Computed values

Within r2SCAN, the Mössbauer hyperfine parameters of 119Sn in LaIr2SnP (space group No. 129) is found to have a δIS (Sn, rel. to CaSnO3 or SnO2) of 1.54 mm/s, a Sn quadrupole splitting of 0.27 mm/s, an electric field gradient (EFG) Vzz at tin nuclei of -3.25 ×10²¹ V/m² and a Sn quadrupolar asymmetry parameter ηQ of 0.00.
Within r2SCAN, the Mössbauer hyperfine parameters of 119Sn in Ni6SnSe2 (space group No. 107) is found to have a δIS (Sn, rel. to CaSnO3 or SnO2) of 1.29 mm/s, a Sn quadrupole splitting of 0.14 mm/s, an electric field gradient (EFG) Vzz at tin nuclei of -1.71 ×10²¹ V/m² and a Sn quadrupolar asymmetry parameter ηQ of 0.03.
The 119Sn Mössbauer spectrum of Na15SnGe8P (space group Cmcm) was studied in r2SCAN, where its δIS (Sn, rel. to CaSnO3 or SnO2) equals 1.96 mm/s, its Sn quadrupole splitting equals -0.67 mm/s, its electric field gradient (EFG) Vzz at tin nuclei equals 7.50 ×10²¹ V/m² and its Sn quadrupolar asymmetry parameter ηQ equals 0.71.
The Mössbauer hyperfine parameters of 119Sn in LaSn (space group No. 63) was studied in r2SCAN, where its δIS (Sn, rel. to CaSnO3 or SnO2) equals 1.97 mm/s, its Sn quadrupole splitting equals 1.27 mm/s, its electric field gradient (EFG) Vzz at tin nuclei equals -15.3 ×10²¹ V/m² and its Sn quadrupolar asymmetry parameter ηQ equals 0.18.